Simulation summary

Crystal & Symmetry & Case & Functional & Result \\
\hline
Ag$_{2}$CdGeTe$_{3}$Se (010) surface & No. 8 & - & r²SCAN & non-dissociative H$_{2}$ adsorption energy with the r2SCAN functional -0.07 eV \\
SiTeS & No. 14 & - & DD-r2SCANH with spin-orbit coupling & offset of the lowest direct gap above the band gap computed with DD-r²SCANH 0.12 eV \\
orthorhombic MgSiN$_{2}$ (110) surface & - & - & r2SCAN+rVV10 & γ$_{surf}$ 2.3 J/m² \\
LuPtGa$_{5}$ & No. 123 & - & r²SCAN & elastic shear modulus 40 GPa; elastic modulus (E) 105 GPa \\
AlSb2Te2Br4 & P-1 & (101) surface & the study of adsorption in HSE06 (starting from r2SCAN+rVV10's structures) & HSE06 adsorption energy of CO -0.13 eV \\
ScTe5 & Cmcm & - & r2SCAN+rVV10 & ΔE for the lowest-energy site swap of two unlike atoms 1.73 eV \\
Sc$_{2}$Ti$_{3}$Ge$_{4}$ & No. 62 & - & r²SCAN & maximum local magnetic moment 0.64 μ_B; μ_0M_s 0.16 T; abs((N_↑ − N_↓)/(N_↑ + N_↓)) at E$_{F}$ 4 %; ferromagnetic stabilization energy relative to the lowest competing magnetic order 10 meV per magnetic atom \\
Mn$_{3}$Sn$_{2}$ (101) surface & No. 62 & - & r²SCAN & vacuum work function 4.4 eV \\
HfGe$_{7}$F$_{32}$ & No. 217 & ISPIN = 1 & optB86b-vdW & density 3.46 g/cm3 \\
Ca$_{2}$PtO$_{4}$ (10-10) surface & No. 189 & - & r²SCAN & VBM depth below vacuum 4.3 eV \\
Ag$_{16}$Cd$_{8}$Si$_{7}$CS$_{32}$ & No. 8 & - & r2SCANh & average volume per atom 22 Å^3/atom \\
NiHfBr6 & P-31c & - & r2SCAN+rVV10 & total magnetic moment per atom 0.0 Bohr magnetons per atom \\
Bi$_{2}$Ga$_{4}$O$_{9}$ & No. 55 & - & HSE06 & HSE06 Fermi surface complexity factor for electrons 1.1; effective mass m* of electrons along the axis of smallest mass from the HSE06 hybrid functional 0.51 m0; largest principal electron effective mass (HSE06) 1.57 m0; smallest HSE06-calculated vertical energy difference between the electron band and the next band near the CB edge 0.47 eV; assured electron complexity factor (HSE06) 1.1; assured DOS mass m$_{d}$* for electrons from HSE06 0.79 m0 \\
UCrC$_{2}$ (103) surface & No. 62 & - & r²SCAN & vacuum work function 3.7 eV \\
Ti3NbN4 & Pm-3m & - & r²SCAN & ΔH$_{f}$ -1.7 eV per atom \\
KAu$_{3}$Sn$_{3}$ (121) surface & No. 59 & - & the study of adsorption in HSE06 (starting from r2SCAN's structures) & HSE06 adsorption energy of H -0.10 eV \\